PBE+D3(BJ) predicts that a free-standing 2D crystal of CuSnO2 [P4mm] (3-layer) has a mean nearest-neighbor separation of 2.030 Å, a height difference Δz between the highest and lowest atoms of 9.938 Å and an average spacing between adjacent layers of 4.206 Å. PBE predicts that the (11-20) surface of In2AlAsSb2 [P3m1] (4.5 Å film) has a mean nearest-neighbor separation of 2.637 Å, a distance between the top and bottom atomic planes of the slab of 3.165 Å and a shortest interatomic contact of 2.451 Å. PBEsol gives a (11-20)-oriented surface of WC-type MoN (7.1 Å slab) a mean nearest-neighbor separation of 2.104 Å, a distance between the top and bottom atomic planes of the slab of 5.562 Å and a shortest interatomic contact of 2.056 Å. LDA predicts that the (110) surface of rock-salt TiN [Fm-3m] (5.9 Å film) has a mean nearest-neighbor separation of 1.985 Å, a distance between the top and bottom atomic planes of the slab of 4.364 Å and a shortest interatomic contact of 1.949 Å. LDA predicts that a (110)-cut slab of InSb (around 11 angstroms thick, outermost antimony swapped out for bismuth) has a mean nearest-neighbor separation of 2.797 Å, a height difference Δz between the highest and lowest atoms of 9.891 Å and a nearest-neighbor distance between a substituted site and the rest of the film of 2.838 Å. r²SCAN+D3(BJ) gives a free-standing 2D crystal of Bi2Sb2SeTe5 [C2/m] (3-layer) a mean nearest-neighbor separation of 3.020 Å, a height difference Δz between the highest and lowest atoms of 28.20 Å and an average spacing between adjacent layers of 10.36 Å. PBE predicts that a (010)-oriented surface of TaNbWC3 [Imm2] (4.4 Å slab) has a mean nearest-neighbor separation of 2.134 Å, a distance between the top and bottom atomic planes of the slab of 2.346 Å and a shortest interatomic contact of 2.035 Å. PBE predicts that the (010) surface of CoNiSi2 [Pmn21] (10.4 Å film) has a mean nearest-neighbor separation of 2.280 Å, a distance between the top and bottom atomic planes of the slab of 9.511 Å and a shortest interatomic contact of 2.270 Å.